With HSE, we obtain for IrSbAs (P21/c) a calculated minimum vertical gap between the valence and conduction bands of 1.01 eV.

Calculations on inverse Heusler Fe2NiSi with r²SCAN yield a mean atomic volume of 11.1 Å³/atom.

Calculations on ZnIBr (C2/m) with r²SCAN yield a calculated Eg of 4.02 eV.

Calculations on AcPtSb (F-43m) with r²SCAN yield a mean atomic volume of 29.0 Å³/atom.

With time-dependent r2SCAN, we obtain for TiCuAl2 (P4/mmm) a TDDFT principal electron energy-loss peak position of 17.1 eV.

Calculations on NaBaBO3 (C2/m) with r2SCAN+rVV10 yield a min ω_opt(Γ) of 83 cm⁻¹ and an ω_max(Γ) with LO–TO splitting of 1316 cm⁻¹.

With r²SCAN, we obtain for InCl (Cmcm) a ρ_calc of 4.23 g/cm3, an energy above the lowest-energy combination of other phases of 0 meV/atom and a cohesive energy Ec of 2.82 eV atom⁻¹. In the lab, InCl (Cmcm) shows a density of 4.18 g/cm³ (red, 298 K). In the lab, InCl (P213) shows a cohesive energy of 2.95 eV per atom.

Calculations on antifluorite Rb2O (Fm-3m) with HSE yield a calculated minimum vertical gap between the valence and conduction bands of 3.36 eV.